Simulation summary

Cd4Te3S (space group P3m1) was studied in DFT-r2SCAN, where its net magnetic moment μ equals 0.00 μB/atom.

Within DFT-r2SCAN, Sr2Al2TiGeO6(BO3)2 (space group P-3) is found to have a net magnetic moment μ of 0.00 μB/atom.

Sn2SbAs3 (space group Immm) was studied in DFT (LDA), where its net magnetic moment μ equals 0.00 μB/atom.

GaSe (space group P-6m2) was studied in HSE06+D3, where its net magnetic moment μ equals 0.00 μB/atom.

BiNF (space group R3m) was studied in r2SCAN+rVV10, where its net magnetic moment μ equals 0.00 μB/atom.

Within DFT-r2SCAN, Y3InTe6 (space group R3) is found to have a net magnetic moment μ of 0.00 μB/atom.

VO2 (vanadium(IV) oxide) (space group I-4m2) was studied in DFT-r2SCAN, where its net magnetic moment μ equals 0.00 μB/atom.

RbCl (rubidium chloride) (space group P63/mmc) was studied in DFT-r2SCAN, where its net magnetic moment μ equals 0.00 μB/atom.

TiNbRe2 (space group Fm-3m) was studied in DFT-r2SCAN, where its net magnetic moment μ equals 0.00 μB/atom.

MgW2C3 (space group P63/mmc) was studied in DFT-r2SCAN, where its net magnetic moment μ equals 0.00 μB/atom.

Within r2SCAN+rVV10, Tl3TaTe4 (space group I-43m) is found to have a net magnetic moment μ of 0.00 μB/atom.

Within HSE06+D3, TeO2 (tellurium(IV) oxide) (space group P-421m) is found to have a net magnetic moment μ of 0.00 μB/atom.

Within DFT-r2SCAN, CrCoB8 (space group P2/m) is found to have a net magnetic moment μ of 0.00 μB/atom.

Within r2SCAN+rVV10, Ta2Ru4CdSn (space group I41/amd) is found to have a net magnetic moment μ of 0.00 μB/atom.

Within DFT-PBEsol, CaBeGe (space group P63/mmc) is found to have a net magnetic moment μ of 0.00 μB/atom.

Within DFT-r2SCAN, FeNi2Pt (space group P4/mmm) is found to have a net magnetic moment μ of 1.33 μB/atom.

Na3VOS3 (space group Cmc21) was studied in DFT-HSE06, where its net magnetic moment μ equals 0.00 μB/atom.

Y2GeO5 (yttrium oxyorthogermanate) (space group Pnma) was studied in DFT-r2SCAN, where its net magnetic moment μ equals 0.00 μB/atom.

Cd2ZnGa3As3S3 (space group Pmm2) was studied in DFT-HSE06, where its net magnetic moment μ equals 0.00 μB/atom.

LiGe (space group P4/mmm) was studied in DFT-r2SCAN, where its net magnetic moment μ equals 0.00 μB/atom.

Within DFT-HSE06, ZrSnTe3 (space group R-3) is found to have a net magnetic moment μ of 0.00 μB/atom.

Within DFT-r2SCAN, NiMn2N3 (space group Immm) is found to have a net magnetic moment μ of 0.00 μB/atom.

Within r2SCAN+rVV10, MoO2 (molybdenum(IV) oxide) (space group P63/mmc) is found to have a net magnetic moment μ of 0.00 μB/atom.

Within DFT-r2SCAN, KCrF3 (potassium trifluorochromate(II)) (space group Pnma) is found to have a net magnetic moment μ of 0.00 μB/atom.

Na3P (space group Fm-3m) was studied in r2SCANh, where its net magnetic moment μ equals 0.00 μB/atom.

Within DFT-r2SCAN, Ca2WRe2O12 (space group C2/c) is found to have a net magnetic moment μ of 0.00 μB/atom.

Within DFT (LDA), TaCr2 (space group Fd-3m) is found to have a net magnetic moment μ of 0.00 μB/atom.

Within r2SCANh, chalcopyrite AgGaS2 (space group I-42d) is found to have a net magnetic moment μ of 0.00 μB/atom.

Os7RhSi8 (space group R3) was studied in DFT-r2SCAN, where its net magnetic moment μ equals 0.06 μB/atom.

Within r2SCAN+U, normal spinel dimagnesium titanate is found to have a net magnetic moment μ of 0.00 μB/atom.

ScZr2B4C (space group R-3m) was studied in DFT-r2SCAN, where its net magnetic moment μ equals 0.00 μB/atom.

Within DFT-r2SCAN, Be2Al3BS8 (space group C2) is found to have a net magnetic moment μ of 0.00 μB/atom.